Simulation summary

diamond cubic elemental silicon, O at an interstitial site (Oᵢ), in the lowest form on its migration path by DFT-HSE06 (remark: the same calculation in r2SCAN missed its lab check) -> lowest principal value of the force dipole tensor at defect charge q = 0 (positive when it dilates the crystal) 2.6 eV, P2 (q = 0), elastic dipole tensor eigenvalue with P1 ≤ P2 ≤ P3 (positive for expansion) 2.6 eV, maximum eigenvalue of the elastic dipole tensor Pij for q = 0 (positive = expansive) 17.9 eV
Hf(NEt2)4 adsorbed on Ru(0001), with a quarter layer of O in hcp hollows (2×2), coverage 0.57 per nm², intact by r2SCAN+rVV10 -> distortion energy of the surface on adsorption 0.13 eV, deformation energy of the adsorbate 1.53 eV, interaction energy of the deformed adsorbate and surface -4.80 eV, nonlocal dispersion contribution to the adsorption energy -1.66 eV
amorphous Al₂O₃ film surface with an areal OH density of 7.2/nm², reaction [CH3S]* + MoCl5 → Cl* + [CH3S]MoCl4 at a full inhibitor layer of methanethiol (bound by MeSH + OH* → CH3S* + H2O; 4.5 per nm²), less one molecule per cell,, 1.11 nm² cell by optB88-vdW//r2SCAN+rVV10 (remark: not checked against measurements; one patch of a glass that a learned potential made; the slab has a lower form) -> E(adsorbed products) − E(separated reactants) -1.81 eV, energy of the separated products relative to the separated reactants -0.86 eV
isolated slab with 8 metal-atom layers built from bulk ferroelectric Pca21 ZrO₂ in the (101) orientation, polar axis c, with 2 H2O taken up on each face and 1 × (H⁺ taken off on the positive face and H⁺ added on the negative face) per 37 Å² cell by PBEsol on r2SCAN+rVV10 geometries (remark: not checked against measurements) -> surface energy per unit area (mean of both faces, relative to the crystal and free H2O at 0 K) 0.19 J m-2, energy above the monoclinic bulk (space group P21/c), with H₂O referenced to the free molecule at 0 K 108.2 meV per cation, parent-crystal ΔE vs. bulk monoclinic (P21/c) 52.3 meV per cation, energy change per cell on H₂O uptake, relative to the bare film (negative if favourable) -7.363 eV